{"compound": "gaseous PdCpH", "system": "name: (cyclopentadienyl)hydridopalladium", "method": "binary-encounter-Bethe (BEB) theory on Hartree-Fock orbitals with an ωB97M-V threshold", "remark": "not checked against measurements", "σ_ion (total, electron impact, 8 eV) [Å²]": 0.0714, "σ_ion (total, electron impact, 10 eV) [Å²]": 0.810, "σ_ion (total, electron impact, 12 eV) [Å²]": 1.62, "σ_ion (total, electron impact, 15 eV) [Å²]": 3.25, "σ_ion (total, electron impact, 20 eV) [Å²]": 6.63, "σ_ion (total, electron impact, 30 eV) [Å²]": 11.6}
{"compound": "gaseous SiMe3(NiPr2)", "system": "name: (diisopropylamino)trimethylsilane", "method": "binary-encounter-Bethe (BEB) theory on G0W0 levels//ωB97X-D3(BJ)", "remark": "not checked against measurements", "σ_ion (total, electron impact, 8 eV) [Å²]": 0.00262, "σ_ion (total, electron impact, 10 eV) [Å²]": 0.360, "σ_ion (total, electron impact, 12 eV) [Å²]": 1.12, "σ_ion (total, electron impact, 15 eV) [Å²]": 4.35, "σ_ion (total, electron impact, 20 eV) [Å²]": 12.2, "σ_ion (total, electron impact, 30 eV) [Å²]": 23.3}
{"compound": "gaseous Ge(dmamp)2", "system": "name: bis(1-dimethylamino-2-methyl-2-propoxo)germanium", "method": "binary-encounter-Bethe (BEB) theory on G0W0 levels//ωB97X-D3(BJ)", "remark": "not checked against measurements", "σ_ion (total, electron impact, 8 eV) [Å²]": 0.161, "σ_ion (total, electron impact, 10 eV) [Å²]": 1.04, "σ_ion (total, electron impact, 12 eV) [Å²]": 2.75, "σ_ion (total, electron impact, 15 eV) [Å²]": 7.48, "σ_ion (total, electron impact, 20 eV) [Å²]": 18.1, "σ_ion (total, electron impact, 30 eV) [Å²]": 33.4}
{"compound": "gaseous HfCl2(NEt2)", "system": "name: dichloro(diethylamido)hafnium", "method": "binary-encounter-Bethe (BEB) theory on G0W0 levels//ωB97X-D3(BJ)", "remark": "not checked against measurements", "σ_ion (total, electron impact, 8 eV) [Å²]": 0.192, "σ_ion (total, electron impact, 10 eV) [Å²]": 0.676, "σ_ion (total, electron impact, 12 eV) [Å²]": 1.41, "σ_ion (total, electron impact, 15 eV) [Å²]": 4.52, "σ_ion (total, electron impact, 20 eV) [Å²]": 10.4, "σ_ion (total, electron impact, 30 eV) [Å²]": 18.5}
{"compound": "gaseous TiCp(OH)", "system": "name: (cyclopentadienyl)(hydroxo)titanium", "method": "binary-encounter-Bethe (BEB) theory on G0W0 levels//ωB97X-D3(BJ)", "remark": "not checked against measurements", "σ_ion (total, electron impact, 8 eV) [Å²]": 0.274, "σ_ion (total, electron impact, 10 eV) [Å²]": 0.928, "σ_ion (total, electron impact, 12 eV) [Å²]": 2.02, "σ_ion (total, electron impact, 15 eV) [Å²]": 4.14, "σ_ion (total, electron impact, 20 eV) [Å²]": 7.95, "σ_ion (total, electron impact, 30 eV) [Å²]": 13.3}
{"compound": "gaseous CoCp(CO)(SMe2)", "system": "name: carbonyl(cyclopentadienyl)(dimethyl sulfide)cobalt", "method": "binary-encounter-Bethe (BEB) theory on G0W0 levels//ωB97X-D3(BJ)", "remark": "not checked against measurements; a ground state's spin is unsure", "σ_ion (total, electron impact, 8 eV) [Å²]": 0.449, "σ_ion (total, electron impact, 10 eV) [Å²]": 1.42, "σ_ion (total, electron impact, 12 eV) [Å²]": 2.67, "σ_ion (total, electron impact, 15 eV) [Å²]": 5.30, "σ_ion (total, electron impact, 20 eV) [Å²]": 11.2, "σ_ion (total, electron impact, 30 eV) [Å²]": 20.2}
{"compound": "gaseous CoCp(NCMe)", "system": "name: (acetonitrile)(cyclopentadienyl)cobalt", "method": "binary-encounter-Bethe (BEB) theory on G0W0 levels//ωB97X-D3(BJ)", "remark": "not checked against measurements; a ground state's spin is unsure", "σ_ion (total, electron impact, 8 eV) [Å²]": 0.0988, "σ_ion (total, electron impact, 10 eV) [Å²]": 0.827, "σ_ion (total, electron impact, 12 eV) [Å²]": 1.71, "σ_ion (total, electron impact, 15 eV) [Å²]": 3.76, "σ_ion (total, electron impact, 20 eV) [Å²]": 8.10, "σ_ion (total, electron impact, 30 eV) [Å²]": 14.8}
{"compound": "gaseous Fe(C2Me2)(CO)3", "system": "name: (2-butyne)tricarbonyliron", "method": "binary-encounter-Bethe (BEB) theory on Hartree-Fock orbitals with an ωB97M-V threshold", "remark": "not checked against measurements; its ionization threshold is unsure", "σ_ion (total, electron impact, 8 eV) [Å²]": 0.00187, "σ_ion (total, electron impact, 12 eV) [Å²]": 1.20}
{"compound": "gaseous Al(Me-amd)", "system": "name: (N,N'-dimethylacetamidinato)aluminium", "method": "binary-encounter-Bethe (BEB) theory on G0W0 levels//ωB97X-D3(BJ)", "remark": "not checked against measurements", "σ_ion (total, electron impact, 8 eV) [Å²]": 0.460, "σ_ion (total, electron impact, 10 eV) [Å²]": 1.62, "σ_ion (total, electron impact, 12 eV) [Å²]": 2.71, "σ_ion (total, electron impact, 15 eV) [Å²]": 4.75, "σ_ion (total, electron impact, 20 eV) [Å²]": 8.86, "σ_ion (total, electron impact, 30 eV) [Å²]": 14.5}
{"compound": "gaseous BMe2(NH3)", "system": "name: amminedimethylboron", "method": "binary-encounter-Bethe (BEB) theory on G0W0 levels//ωB97X-D3(BJ)", "remark": "not checked against measurements", "σ_ion (total, electron impact, 8 eV) [Å²]": 0.819, "σ_ion (total, electron impact, 10 eV) [Å²]": 1.35, "σ_ion (total, electron impact, 12 eV) [Å²]": 1.95, "σ_ion (total, electron impact, 15 eV) [Å²]": 3.50, "σ_ion (total, electron impact, 20 eV) [Å²]": 6.26, "σ_ion (total, electron impact, 30 eV) [Å²]": 10.2}
{"compound": "gaseous Co(CO)(NO)(thf)", "system": "name: carbonyl(nitrosyl)(tetrahydrofuran)cobalt", "method": "binary-encounter-Bethe (BEB) theory on Hartree-Fock orbitals with an ωB97M-V threshold", "remark": "not checked against measurements; its ionization threshold is unsure; Hartree-Fock's electronic state differs from DFT's, so it's rougher; spin-contaminated", "σ_ion (total, electron impact, 8 eV) [Å²]": 0.194, "σ_ion (total, electron impact, 10 eV) [Å²]": 0.529, "σ_ion (total, electron impact, 12 eV) [Å²]": 0.986, "σ_ion (total, electron impact, 15 eV) [Å²]": 1.93, "σ_ion (total, electron impact, 20 eV) [Å²]": 4.90, "σ_ion (total, electron impact, 30 eV) [Å²]": 10.6}
{"compound": "gaseous P(OH)2", "system": "name: dihydroxophosphorus", "method": "binary-encounter-Bethe (BEB) theory on G0W0 levels//ωB97X-D3(BJ)", "remark": "not checked against measurements", "σ_ion (total, electron impact, 8 eV) [Å²]": 0.0375, "σ_ion (total, electron impact, 10 eV) [Å²]": 0.292, "σ_ion (total, electron impact, 12 eV) [Å²]": 0.550, "σ_ion (total, electron impact, 15 eV) [Å²]": 1.23, "σ_ion (total, electron impact, 20 eV) [Å²]": 2.68, "σ_ion (total, electron impact, 30 eV) [Å²]": 4.90}
{"compound": "gaseous Cu(nacnac)(CNMe)", "system": "name: (N,N'-dimethyl-2,4-pentanediiminato)(methyl isocyanide)copper", "method": "binary-encounter-Bethe (BEB) theory on G0W0 levels//ωB97X-D3(BJ)", "remark": "not checked against measurements", "σ_ion (total, electron impact, 8 eV) [Å²]": 0.668, "σ_ion (total, electron impact, 10 eV) [Å²]": 1.84, "σ_ion (total, electron impact, 12 eV) [Å²]": 3.31, "σ_ion (total, electron impact, 15 eV) [Å²]": 6.66, "σ_ion (total, electron impact, 20 eV) [Å²]": 13.9, "σ_ion (total, electron impact, 30 eV) [Å²]": 24.5}
{"compound": "gaseous Ru(CO)3(NH3)", "system": "name: amminetricarbonylruthenium", "method": "binary-encounter-Bethe (BEB) theory on G0W0 levels//ωB97X-D3(BJ)", "remark": "not checked against measurements", "σ_ion (total, electron impact, 8 eV) [Å²]": 0.190, "σ_ion (total, electron impact, 10 eV) [Å²]": 1.25, "σ_ion (total, electron impact, 12 eV) [Å²]": 2.39, "σ_ion (total, electron impact, 15 eV) [Å²]": 3.97, "σ_ion (total, electron impact, 20 eV) [Å²]": 7.72, "σ_ion (total, electron impact, 30 eV) [Å²]": 13.4}
{"compound": "gaseous SiMe2(OiPr)", "system": "name: isopropoxodimethylsilicon", "method": "binary-encounter-Bethe (BEB) theory on G0W0 levels//ωB97X-D3(BJ)", "remark": "not checked against measurements", "σ_ion (total, electron impact, 8 eV) [Å²]": 0.0925, "σ_ion (total, electron impact, 10 eV) [Å²]": 0.413, "σ_ion (total, electron impact, 12 eV) [Å²]": 0.951, "σ_ion (total, electron impact, 15 eV) [Å²]": 2.74, "σ_ion (total, electron impact, 20 eV) [Å²]": 7.41, "σ_ion (total, electron impact, 30 eV) [Å²]": 14.1}
{"compound": "gaseous IrCp(CO)(thf)", "system": "name: carbonyl(cyclopentadienyl)(tetrahydrofuran)iridium", "method": "binary-encounter-Bethe (BEB) theory on G0W0 levels//ωB97X-D3(BJ)", "remark": "not checked against measurements", "σ_ion (total, electron impact, 8 eV) [Å²]": 0.914, "σ_ion (total, electron impact, 10 eV) [Å²]": 2.61, "σ_ion (total, electron impact, 12 eV) [Å²]": 4.62, "σ_ion (total, electron impact, 15 eV) [Å²]": 8.46, "σ_ion (total, electron impact, 20 eV) [Å²]": 15.9, "σ_ion (total, electron impact, 30 eV) [Å²]": 26.8}
{"compound": "gaseous Ru(EtCp)Et", "system": "name: ethyl(ethylcyclopentadienyl)ruthenium", "method": "binary-encounter-Bethe (BEB) theory on G0W0 levels//ωB97X-D3(BJ)", "remark": "not checked against measurements", "σ_ion (total, electron impact, 8 eV) [Å²]": 0.584, "σ_ion (total, electron impact, 10 eV) [Å²]": 2.17, "σ_ion (total, electron impact, 12 eV) [Å²]": 4.06, "σ_ion (total, electron impact, 15 eV) [Å²]": 7.86, "σ_ion (total, electron impact, 20 eV) [Å²]": 14.8, "σ_ion (total, electron impact, 30 eV) [Å²]": 24.5}
{"compound": "gaseous MnH(CO)2", "system": "name: dicarbonylhydridomanganese", "method": "binary-encounter-Bethe (BEB) theory on G0W0 levels//ωB97X-D3(BJ)", "remark": "not checked against measurements; a ground state's spin is unsure", "σ_ion (total, electron impact, 8 eV) [Å²]": 0.112, "σ_ion (total, electron impact, 10 eV) [Å²]": 0.434, "σ_ion (total, electron impact, 12 eV) [Å²]": 1.01, "σ_ion (total, electron impact, 15 eV) [Å²]": 1.87, "σ_ion (total, electron impact, 20 eV) [Å²]": 3.67, "σ_ion (total, electron impact, 30 eV) [Å²]": 6.73}
{"compound": "gaseous MnCp(CO)2(OH2)", "system": "name: aquadicarbonyl(cyclopentadienyl)manganese", "method": "binary-encounter-Bethe (BEB) theory on G0W0 levels//ωB97X-D3(BJ)", "remark": "not checked against measurements", "σ_ion (total, electron impact, 8 eV) [Å²]": 0.283, "σ_ion (total, electron impact, 10 eV) [Å²]": 1.12, "σ_ion (total, electron impact, 12 eV) [Å²]": 2.18, "σ_ion (total, electron impact, 15 eV) [Å²]": 4.23, "σ_ion (total, electron impact, 20 eV) [Å²]": 9.08, "σ_ion (total, electron impact, 30 eV) [Å²]": 16.7}
{"compound": "gaseous WCpH2", "system": "name: (cyclopentadienyl)dihydridotungsten", "method": "binary-encounter-Bethe (BEB) theory on G0W0 levels//ωB97X-D3(BJ)", "remark": "not checked against measurements; a ground state's spin is unsure", "σ_ion (total, electron impact, 8 eV) [Å²]": 0.0843, "σ_ion (total, electron impact, 10 eV) [Å²]": 0.784, "σ_ion (total, electron impact, 12 eV) [Å²]": 2.28, "σ_ion (total, electron impact, 15 eV) [Å²]": 4.74, "σ_ion (total, electron impact, 20 eV) [Å²]": 8.91, "σ_ion (total, electron impact, 30 eV) [Å²]": 14.4}
{"compound": "gaseous LaEt2(NH2)", "system": "name: amidodiethyllanthanum", "method": "binary-encounter-Bethe (BEB) theory on Hartree-Fock orbitals with an ωB97M-V threshold", "remark": "not checked against measurements", "σ_ion (total, electron impact, 8 eV) [Å²]": 0.115, "σ_ion (total, electron impact, 10 eV) [Å²]": 1.09, "σ_ion (total, electron impact, 12 eV) [Å²]": 2.29, "σ_ion (total, electron impact, 15 eV) [Å²]": 4.47, "σ_ion (total, electron impact, 20 eV) [Å²]": 8.77, "σ_ion (total, electron impact, 30 eV) [Å²]": 14.6}
{"compound": "gaseous HfHF2", "system": "name: difluorohydridohafnium", "method": "binary-encounter-Bethe (BEB) theory on G0W0 levels//ωB97X-D3(BJ)", "remark": "not checked against measurements", "σ_ion (total, electron impact, 8 eV) [Å²]": 0.00447, "σ_ion (total, electron impact, 10 eV) [Å²]": 0.271, "σ_ion (total, electron impact, 12 eV) [Å²]": 0.592, "σ_ion (total, electron impact, 15 eV) [Å²]": 1.26, "σ_ion (total, electron impact, 20 eV) [Å²]": 2.78, "σ_ion (total, electron impact, 30 eV) [Å²]": 4.85}
{"compound": "gaseous Y(iPr-fmd)3", "system": "name: tris(N,N'-diisopropylformamidinato)yttrium", "method": "binary-encounter-Bethe (BEB) theory on Hartree-Fock orbitals with an ωB97M-V threshold", "remark": "not checked against measurements", "σ_ion (total, electron impact, 8 eV) [Å²]": 0.350, "σ_ion (total, electron impact, 10 eV) [Å²]": 1.51, "σ_ion (total, electron impact, 12 eV) [Å²]": 2.98, "σ_ion (total, electron impact, 15 eV) [Å²]": 8.48, "σ_ion (total, electron impact, 20 eV) [Å²]": 23.0, "σ_ion (total, electron impact, 30 eV) [Å²]": 45.2}
{"compound": "gaseous Mo(O)EtCl", "system": "name: chloro(ethyl)oxomolybdenum", "method": "binary-encounter-Bethe (BEB) theory on G0W0 levels//ωB97X-D3(BJ)", "remark": "not checked against measurements; a ground state's spin is unsure", "σ_ion (total, electron impact, 8 eV) [Å²]": 0.0706, "σ_ion (total, electron impact, 10 eV) [Å²]": 0.477, "σ_ion (total, electron impact, 12 eV) [Å²]": 1.11, "σ_ion (total, electron impact, 15 eV) [Å²]": 3.00, "σ_ion (total, electron impact, 20 eV) [Å²]": 6.63, "σ_ion (total, electron impact, 30 eV) [Å²]": 11.6}
{"compound": "gaseous Hf(NH2)", "system": "name: amidohafnium", "method": "binary-encounter-Bethe (BEB) theory on G0W0 levels//ωB97X-D3(BJ)", "remark": "not checked against measurements", "σ_ion (total, electron impact, 8 eV) [Å²]": 1.18, "σ_ion (total, electron impact, 10 eV) [Å²]": 2.62, "σ_ion (total, electron impact, 12 eV) [Å²]": 3.96, "σ_ion (total, electron impact, 15 eV) [Å²]": 5.56, "σ_ion (total, electron impact, 20 eV) [Å²]": 7.48, "σ_ion (total, electron impact, 30 eV) [Å²]": 9.36}
{"compound": "gaseous Co(NO)", "system": "name: nitrosylcobalt", "method": "binary-encounter-Bethe (BEB) theory on G0W0 levels//ωB97X-D3(BJ)", "remark": "not checked against measurements; a ground state's spin is unsure; spin-contaminated; lacks the spin-orbit correction", "σ_ion (total, electron impact, 8 eV) [Å²]": 0.0544, "σ_ion (total, electron impact, 10 eV) [Å²]": 0.407, "σ_ion (total, electron impact, 12 eV) [Å²]": 0.927, "σ_ion (total, electron impact, 15 eV) [Å²]": 1.73, "σ_ion (total, electron impact, 20 eV) [Å²]": 3.12, "σ_ion (total, electron impact, 30 eV) [Å²]": 5.17}
{"compound": "gaseous Ru(EtCp)(CO)2", "system": "name: dicarbonyl(ethylcyclopentadienyl)ruthenium", "method": "binary-encounter-Bethe (BEB) theory on G0W0 levels//ωB97X-D3(BJ)", "remark": "not checked against measurements", "σ_ion (total, electron impact, 8 eV) [Å²]": 0.121, "σ_ion (total, electron impact, 10 eV) [Å²]": 0.983, "σ_ion (total, electron impact, 12 eV) [Å²]": 2.41, "σ_ion (total, electron impact, 15 eV) [Å²]": 5.10, "σ_ion (total, electron impact, 20 eV) [Å²]": 11.3, "σ_ion (total, electron impact, 30 eV) [Å²]": 20.4}
{"compound": "gaseous Co(CO)(NO)(NMe3)", "system": "name: carbonyl(nitrosyl)(trimethylamine)cobalt", "method": "binary-encounter-Bethe (BEB) theory on G0W0 levels//ωB97X-D3(BJ)", "remark": "not checked against measurements; spin-contaminated", "σ_ion (total, electron impact, 8 eV) [Å²]": 0.149, "σ_ion (total, electron impact, 10 eV) [Å²]": 0.831, "σ_ion (total, electron impact, 12 eV) [Å²]": 1.59, "σ_ion (total, electron impact, 15 eV) [Å²]": 2.91, "σ_ion (total, electron impact, 20 eV) [Å²]": 6.96, "σ_ion (total, electron impact, 30 eV) [Å²]": 13.6}
{"compound": "gaseous Ti(NEtMe)3", "system": "name: tris(ethylmethylamido)titanium", "method": "binary-encounter-Bethe (BEB) theory on Hartree-Fock orbitals with an ωB97M-V threshold", "remark": "not checked against measurements", "σ_ion (total, electron impact, 8 eV) [Å²]": 0.226, "σ_ion (total, electron impact, 10 eV) [Å²]": 0.859, "σ_ion (total, electron impact, 12 eV) [Å²]": 1.94}
{"compound": "gaseous Zn(OH)(iPr-amd)", "system": "name: (N,N'-diisopropylacetamidinato)(hydroxo)zinc", "method": "binary-encounter-Bethe (BEB) theory on G0W0 levels//ωB97X-D3(BJ)", "remark": "not checked against measurements", "σ_ion (total, electron impact, 8 eV) [Å²]": 0.0169, "σ_ion (total, electron impact, 10 eV) [Å²]": 0.363, "σ_ion (total, electron impact, 12 eV) [Å²]": 1.21, "σ_ion (total, electron impact, 15 eV) [Å²]": 3.98, "σ_ion (total, electron impact, 20 eV) [Å²]": 10.4, "σ_ion (total, electron impact, 30 eV) [Å²]": 20.0}
{"compound": "gaseous TiCp(OMe)2", "system": "name: (cyclopentadienyl)dimethoxotitanium", "method": "binary-encounter-Bethe (BEB) theory on G0W0 levels//ωB97X-D3(BJ)", "remark": "not checked against measurements", "σ_ion (total, electron impact, 8 eV) [Å²]": 0.0874, "σ_ion (total, electron impact, 10 eV) [Å²]": 0.522, "σ_ion (total, electron impact, 12 eV) [Å²]": 1.87, "σ_ion (total, electron impact, 15 eV) [Å²]": 4.35, "σ_ion (total, electron impact, 20 eV) [Å²]": 9.79, "σ_ion (total, electron impact, 30 eV) [Å²]": 17.7}
{"compound": "gaseous MoO(NMe2)2", "system": "name: bis(dimethylamido)oxomolybdenum", "method": "binary-encounter-Bethe (BEB) theory on G0W0 levels//ωB97X-D3(BJ)", "remark": "not checked against measurements", "σ_ion (total, electron impact, 8 eV) [Å²]": 0.534, "σ_ion (total, electron impact, 10 eV) [Å²]": 1.37, "σ_ion (total, electron impact, 12 eV) [Å²]": 2.54, "σ_ion (total, electron impact, 15 eV) [Å²]": 4.98, "σ_ion (total, electron impact, 20 eV) [Å²]": 10.1, "σ_ion (total, electron impact, 30 eV) [Å²]": 17.5}